Q: What does MACE-MPA-0 (machine-learned potential) give for Co7Pd [P-6m2]?
A: The shear modulus (VRH average) is 87.42 GPa, the Hill Young's modulus EH is 227.6 GPa, the C11 is 321.1 GPa, the C12 is 138.8 GPa, the C13 is 110.7 GPa and the C33 is 360.7 GPa.

Q: What does PBEsol give for Hg2Cd3Se5 [R3m]?
A: The formation energy from the elements is -0.4 eV/atom.

Q: What does HSE03 give for C4H9PO4S [Pc]?
A: The theoretical energy gap is 5.1 eV.

Task: estimate the HSE06 result for CaWO4 [I41/a] (+4.5% shear strain between [110] and [001]).
Answer: theoretical minimum direct energy gap 5.583 eV and median energy of optical excitations 10.06 eV

Task: estimate the PBEsol result for Mn5Co6Cd [Cmmm].
Answer: formation energy from the elements 0.1 eV/atom

Task: estimate the LDA result for Ti6Sc2N [P-3m1] (remark: doubtful: it includes the strain energy of another functional's geometry).
Answer: formation energy from the elements -0.5 eV/atom

Q: What does PBEsol give for Ni7GeAs2 [I4/mmm]?
A: The optical reflectance for 589 nm light is 63.31 %, the RI at 589 nm is 2.111, the Im(ñ) at 589 nm is 3.652, the RI at 193 nm is 1.620 and the Im(ñ) at 193 nm is 1.800.

Task: estimate the r2SCAN result for GaIn3N4 [Imm2].
Answer: mean atomic volume 14 Å^3/atom

Q: What does LDA give for La4AsTe7 [P-4m2]?
A: The theoretical energy gap is 0.0 eV.

Q: What does r2SCAN give for SrCdTi2N4 [P4mm]?
A: The mean atomic volume is 14 Å^3/atom.

Q: What does PET-MAD-S 1.6+D3(BJ) (machine-learned potential) give for FrRbNaSb [P-3m1]?
A: The shear modulus (VRH average) is 8.06 GPa, the Hill Young's modulus EH is 20.17 GPa, the C11 is 25.80 GPa, the C12 is 8.47 GPa, the C13 is 9.02 GPa and the C33 is 18.60 GPa.

Q: What does PBEsol give for HfTa4W5 [P4/mmm] (sheared by +2.4% between the [100] and [001] axes)?
A: The density of states within about 0.2 eV of the Fermi energy is 0.866 states/eV per atom, the elastic strain energy is 2.813 meV per atom and the shearing stress is 2.076 GPa.